DFT results

rhombohedral CsLi3Ta3NbS12 in R-3 by PBEsol (remark: doubtful: the cell and its end members may not have kept one structure) → energy relative to the composition-weighted average of CsLi3Ta4S12 and CsLi3Nb4S12 in their Im-3 forms 0.139 meV atom⁻¹